{"formula": "cubic BaSrNiWO₆", "sg": "F4̄3m", "xc": "r²SCAN+U", "average second-order on-site IFC of Ba atoms [N/m]": 138, "average second-order on-site IFC of Sr atoms [N/m]": 68, "average second-order on-site IFC of Ni atoms [N/m]": 177, "average second-order on-site IFC of W atoms [N/m]": 637, "average second-order on-site IFC of O atoms [N/m]": 202}
{"formula": "rhombohedral NaErS₂", "sg": "R3̄m", "xc": "DFT (r2SCAN)", "average second-order on-site IFC of Na atoms [N/m]": 34, "average second-order on-site IFC of Er atoms [N/m]": 146, "average second-order on-site IFC of S atoms [N/m]": 106}
{"formula": "Y3ScO6", "sg": "Ia-3", "xc": "DFT (r2SCAN)", "average second-order on-site IFC of Y atoms [N/m]": 266, "average second-order on-site IFC of Sc atoms [N/m]": 203, "average second-order on-site IFC of O atoms [N/m]": 169}
{"formula": "monoclinic BaSrRhO₃", "sg": "C2/m", "xc": "DFT (r2SCAN)", "average second-order on-site IFC of Ba atoms [N/m]": 103, "average second-order on-site IFC of Sr atoms [N/m]": 110, "average second-order on-site IFC of Rh atoms [N/m]": 289, "average second-order on-site IFC of O atoms [N/m]": 132}
{"formula": "cubic Co₃CuN", "sg": "Pm3̄m", "xc": "DFT (r2SCAN)", "average second-order on-site IFC of Co atoms [N/m]": 194, "average second-order on-site IFC of Cu atoms [N/m]": 89, "average second-order on-site IFC of N atoms [N/m]": 348}
{"formula": "Ag2InGaS4", "sg": "I-4", "xc": "DFT (r2SCAN)", "average second-order on-site IFC of Ag atoms [N/m]": 44, "average second-order on-site IFC of In atoms [N/m]": 157, "average second-order on-site IFC of Ga atoms [N/m]": 175, "average second-order on-site IFC of S atoms [N/m]": 138}
{"formula": "stibivanite-2O (VSb₂O₅)", "xc": "r²SCAN+U", "average second-order on-site IFC of V atoms [N/m]": 571, "average second-order on-site IFC of Sb atoms [N/m]": 295, "average second-order on-site IFC of O atoms [N/m]": 224}
{"formula": "rhombohedral Mg₃TeO₆", "sg": "R3", "xc": "DFT (r2SCAN)", "average second-order on-site IFC of Mg atoms [N/m]": 171, "average second-order on-site IFC of Te atoms [N/m]": 791, "average second-order on-site IFC of O atoms [N/m]": 242}
{"formula": "tetragonal CaYbH₂Cl₂", "sg": "P4mm", "xc": "DFT (r2SCAN)", "average second-order on-site IFC of Ca atoms [N/m]": 89, "average second-order on-site IFC of Yb atoms [N/m]": 94, "average second-order on-site IFC of H atoms [N/m]": 55, "average second-order on-site IFC of Cl atoms [N/m]": 64}
{"formula": "cubic Ho₃Cu₃Sb₄", "sg": "I4̄3d", "xc": "DFT (r2SCAN)", "average second-order on-site IFC of Ho atoms [N/m]": 90, "average second-order on-site IFC of Cu atoms [N/m]": 100, "average second-order on-site IFC of Sb atoms [N/m]": 125}
{"formula": "BaIn2Se2S2", "sg": "Cccm", "xc": "r²SCAN+rVV10", "average second-order on-site IFC of Ba atoms [N/m]": 65, "average second-order on-site IFC of In atoms [N/m]": 154, "average second-order on-site IFC of Se atoms [N/m]": 106, "average second-order on-site IFC of S atoms [N/m]": 108}
{"formula": "LaVO3", "sg": "P21/c", "xc": "r²SCAN+U", "average second-order on-site IFC of La atoms [N/m]": 168, "average second-order on-site IFC of V atoms [N/m]": 323, "average second-order on-site IFC of O atoms [N/m]": 163}
{"formula": "Li3BS3", "sg": "Pnma", "xc": "DFT (r2SCAN)", "average second-order on-site IFC of Li atoms [N/m]": 40, "average second-order on-site IFC of B atoms [N/m]": 293, "average second-order on-site IFC of S atoms [N/m]": 156}
{"formula": "Y3Si6N11", "sg": "P4bm", "xc": "DFT (r2SCAN)", "average second-order on-site IFC of Y atoms [N/m]": 182, "average second-order on-site IFC of Si atoms [N/m]": 596, "average second-order on-site IFC of N atoms [N/m]": 383}
{"formula": "monoclinic LiSrCoF₆", "sg": "P2₁/c", "xc": "r²SCAN+U", "average second-order on-site IFC of Li atoms [N/m]": 54, "average second-order on-site IFC of Sr atoms [N/m]": 119, "average second-order on-site IFC of Co atoms [N/m]": 374, "average second-order on-site IFC of F atoms [N/m]": 108}
{"formula": "monoclinic Ba₂Ni(BO₃)₂", "sg": "C2/m", "xc": "r²SCAN+U", "average second-order on-site IFC of Ba atoms [N/m]": 126, "average second-order on-site IFC of Ni atoms [N/m]": 152, "average second-order on-site IFC of B atoms [N/m]": 582, "average second-order on-site IFC of O atoms [N/m]": 280}